Computed values

* Cu1 O12 V5 (C2): r2SCAN+U with independent particles and r2SCAN+U's gap, where absorption reaches 1 per μm photon energy at which absorption reaches 1 per μm 0.82 eV
* stannite Cu2CdSiTe4 (I-42m), gap: own, wavelength: 589, thickness: 500: r2SCAN with independent particles and HSEsol's gap, where absorption reaches 1 per μm photon energy at which absorption reaches 1 per μm 1.38 eV
* Cu2 Hg1 S3 Se1 Si1 (Cm), gap: own, wavelength: 589, thickness: 500: r2SCAN with independent particles and r2SCANh's gap, where absorption reaches 1 per μm photon energy at which absorption reaches 1 per μm 1.32 eV
* Mg2Ti3O8 (P63mc), gap: HSE06, wavelength: 589, thickness: 500: r2SCAN with independent particles and HSE06's gap, where absorption reaches 1 per μm (remark: by direct transitions alone, 0.12 eV above the indirect gap) photon energy at which absorption reaches 1 per μm 4.51 eV
* Cu1 N2 P1 (I-42d): r2SCAN with independent particles and HSE06's gap, where absorption reaches 1 per μm (remark: by direct transitions alone, 0.55 eV above the indirect gap) photon energy at which absorption reaches 1 per μm 3.89 eV
* Al2 Ge1 S1 (I-42d), gap: HSE06, wavelength: 589, thickness: 500: r2SCAN with independent particles and HSE06's gap, where absorption reaches 1 per μm (remark: by direct transitions alone, 0.57 eV above the indirect gap) photon energy at which absorption reaches 1 per μm 2.34 eV
* Mo1 O6 V3 (R3): r2SCAN+U with independent particles and r2SCAN+U's gap, where absorption reaches 1 per μm (remark: 0.41 eV above the gap) photon energy at which absorption reaches 1 per μm 1.24 eV
* Ca1 Sn4 Te5 (I4/mmm): r2SCAN+rVV10 with independent particles and HSE06's gap, where absorption reaches 1 per μm photon energy at which absorption reaches 1 per μm 0.62 eV
* Hf1 N4 Zr2 (Cmcm): r2SCAN with independent particles and HSE06's gap, where absorption reaches 1 per μm (remark: by direct transitions alone, 0.78 eV above the indirect gap) photon energy at which absorption reaches 1 per μm 1.53 eV
* Ta2VO6 (P42/mnm): r2SCAN+U with independent particles and r2SCAN+U's gap, where absorption reaches 1 per μm photon energy at which absorption reaches 1 per μm 1.07 eV
* La3 O6 Y1 (Ia-3), gap: HSE06, wavelength: 589, thickness: 500: r2SCAN with independent particles and HSE06's gap, where absorption reaches 1 per μm (remark: by direct transitions alone, 0.44 eV above the indirect gap) photon energy at which absorption reaches 1 per μm 4.99 eV
* Mg1 Ni4 O8 (R-3m), gap: HSE06, wavelength: 589, thickness: 200: r2SCAN+U with independent particles and HSE06's gap, where absorption reaches 1 per μm (remark: 0.57 eV above the gap) photon energy at which absorption reaches 1 per μm 2.51 eV
* Ga1 La1 O1 S2 (Pbcm): r2SCAN with independent particles and HSE06's gap, where absorption reaches 1 per μm (remark: 0.40 eV above the gap) photon energy at which absorption reaches 1 per μm 3.44 eV
* ordered Mg0.8Cd0.2Te (P3m1): r2SCAN with independent particles and G0W0's gap, where absorption reaches 1 per μm photon energy at which absorption reaches 1 per μm 3.00 eV
* Ba(N3)2 (P21/m): r2SCAN with independent particles and HSE06's gap, where absorption reaches 1 per μm (remark: 0.35 eV above the gap) photon energy at which absorption reaches 1 per μm 5.46 eV
* Ba2 H6 Mg1 (P-3m1), gap: G0W0, wavelength: 589, thickness: 500: r2SCAN with independent particles and G0W0's gap, where absorption reaches 1 per μm (remark: by direct transitions alone, 0.19 eV above the indirect gap) photon energy at which absorption reaches 1 per μm 5.10 eV
* alpha-Cu(IO3)2: r2SCAN+U with independent particles and r2SCAN+U's gap, where absorption reaches 1 per μm photon energy at which absorption reaches 1 per μm 2.31 eV
* CuNpS2 (P21/c): r2SCAN with independent particles and HSE06's gap, where absorption reaches 1 per μm photon energy at which absorption reaches 1 per μm 1.73 eV
* As1 K1 (P212121): r2SCAN with independent particles and HSE06's gap, where absorption reaches 1 per μm photon energy at which absorption reaches 1 per μm 1.35 eV
* Fe2 La2 S5 (Cmc21), gap: own, wavelength: 589, thickness: 500: r2SCAN with independent particles and r2SCAN's gap, where absorption reaches 1 per μm photon energy at which absorption reaches 1 per μm 0.53 eV
* chalcopyrite AgGaTe2: r2SCAN+rVV10 with independent particles and HSE06's gap, where absorption reaches 1 per μm photon energy at which absorption reaches 1 per μm 1.41 eV
* Cu1 Ga1 Ge1 Te4 (I-4): r2SCAN with independent particles and HSE06's gap, where absorption reaches 1 per μm (remark: by direct transitions alone, 0.52 eV above the indirect gap) photon energy at which absorption reaches 1 per μm 1.30 eV
* C1 Cl1 N3 Nd2 (Cmmm), gap: HSE06, wavelength: 589, thickness: 500: r2SCAN+rVV10 with independent particles and HSE06's gap, where absorption reaches 1 per μm (remark: by direct transitions alone, 0.80 eV above the indirect gap) photon energy at which absorption reaches 1 per μm 3.38 eV
* As1 Sb3 Te6 (P21/m): an independent-particle absorption spectrum (r2SCAN+rVV10, shifted to G0W0's gap) (remark: by direct transitions alone, 0.18 eV above the indirect gap) photon energy at which absorption reaches 1 per μm 0.51 eV
* ScSbTe (Pnma), gap: HSE06, wavelength: 589, thickness: 500: r2SCAN with independent particles and HSE06's gap, where absorption reaches 1 per μm (remark: by direct transitions alone, 0.57 eV above the indirect gap) photon energy at which absorption reaches 1 per μm 0.78 eV
* O5 P1 Ta1 (Pnma): r2SCAN with independent particles and HSE06's gap, where absorption reaches 1 per μm photon energy at which absorption reaches 1 per μm 4.65 eV
* K3 O8 V3 (P-3m1), gap: own, wavelength: 589, thickness: 500: r2SCAN+U with independent particles and r2SCAN+U's gap, where absorption reaches 1 per μm (remark: 0.76 eV above the gap) photon energy at which absorption reaches 1 per μm 2.17 eV
* cubic double perovskite Sr2AlSbO6: r2SCAN with independent particles and HSE06's gap, where absorption reaches 1 per μm (remark: 0.82 eV above the gap) photon energy at which absorption reaches 1 per μm 5.06 eV
* O1 V1 (Pmmn): r2SCAN+U with independent particles and r2SCAN+U's gap, where absorption reaches 1 per μm (remark: by direct transitions alone, 0.58 eV above the indirect gap) photon energy at which absorption reaches 1 per μm 2.86 eV
* chalcopyrite LiInTe2: r2SCAN with independent particles and HSE06's gap, where absorption reaches 1 per μm photon energy at which absorption reaches 1 per μm 2.36 eV
* Al12 Cd1 O19 (P63/mmc), gap: HSE06, wavelength: 589, thickness: 500: r2SCAN+rVV10 with independent particles and HSE06's gap, where absorption reaches 1 per μm (remark: 0.64 eV above the gap) photon energy at which absorption reaches 1 per μm 4.44 eV
* Ba1 F7 Ga1 Zn1 (P21/c), gap: HSE06, wavelength: 589, thickness: 500: r2SCAN with independent particles and HSE06's gap, where absorption reaches 1 per μm (remark: 0.97 eV above the gap) photon energy at which absorption reaches 1 per μm 8.48 eV